Calculated properties

According to GFN1-xTB (tight binding), Mo3ReS8 (Pm) (+1.6% (001) biaxial strain) (remark: doubtful: it relaxed to a cell whose proportions differ from the given one's by over 8%) has a volume of 18.0 Å3/atom.

According to PBE, BaFeRhSi9 (C2/c) has a largest local magnetic moment (spin contribution) of 0.000 μB.

At the PBEsol level, SnGeSi2O8 (C2) (+3.6% (001) biaxial strain) (remark: doubtful) shows a shortest Ge nearest-neighbour distance of 1.741 Å and a longest center-to-vertex distance in the Ge coordination polyhedron of 1.742 Å.

According to MACE-MPA-0 (machine-learned potential), LaGa6 (Pm-3m) has a softest optical mode frequency at q = 0 (negative if unstable) of -70.73 cm-1.

According to MACE-MPA-0+D3(BJ) (machine-learned potential), Mo2SSe2Te (P3m1) (+1% (0001) biaxial strain) (remark: without LO-TO splitting) has a highest optical phonon frequency at Γ of 384 cm-1.

At the CHGNet 0.3.0 (machine-learned potential) level, Hg5S3SeTe (R3m) (-3% (0001) biaxial strain) shows an E_strain of 7.015 meV atom⁻¹ and a direction-averaged in-plane stress σip (positive for tension) of -1.246 GPa.

According to PBEsol+D3(BJ), NaSb2 (Fd-3m) (remark: doubtful) has an average DOS within approximately ±0.2 eV of the Fermi level of 0.780 states/eV per atom.

At the HSE06@PBE level, Bi2TeSe (P3m1) (+2% (0001) biaxial strain, out-of-plane dimension fixed) (remark: doubtful: the step to a band edge, which was taken from another method's bands, may not hold here) shows a calculated Eg of 0.31 eV.

According to PBE+D3(BJ), 2H-WSe2 (P63/mmc) (uniaxial strain ∥ [1-100]: -1%) has a cell parameter a of 3.258 Å, a lattice parameter c of 12.81 Å, a ρ of 9.585 g/cm^3, a ⟨dNN⟩ of 2.529 Å, a shortest Se nearest-neighbour distance of 2.529 Å and a longest center-to-vertex distance in the Se coordination polyhedron of 2.536 Å. When unstrained WSe2 (P63/mmc) is measured, the density is 9.2 g/cm³. When unstrained WSe2 (hexagonal, P63/mmc) is measured, a = 3.28, c = 12.98 Å.

According to SCAN, rhombohedral KNbO3 (R3m) (+1% (0001) biaxial strain) has an E_strain of 2.060 meV atom⁻¹ and a direction-averaged in-plane stress σip (positive for tension) of 2.770 GPa.

According to PBE, Si5Ge3 (P-43m) (uniaxial strain ∥ [110]: -2.25%) (remark: without LO-TO splitting) has a highest optical phonon frequency at Γ of 466 cm-1.

According to MACE-MPA-0 (machine-learned potential), WMn (Cmmm) ([100], [001] shear strain component = +1.12%) has an E_strain of 0.636 meV atom⁻¹ and a τ_shear of 1.302 GPa.

According to r2SCAN, YNbPtZn (Pm) has an average DOS within approximately ±0.2 eV of the Fermi level of 0.798 states/eV per atom and an average electron speed at the Fermi level of 2.737 10⁵ m/s.

According to HSEsol, Sc5InN6 (Cmmm) (+2% (100) biaxial strain) has a calculated smallest direct gap of 1.521 eV.

According to optB88-vdW, BiVAs2Br2 (Pmm2) has an enthalpy of formation of -0.44 eV per atom.

At the PBE level, BiInO3 (Pnma) (+2% (001) biaxial strain) shows a calculated Eg of 2.27 eV.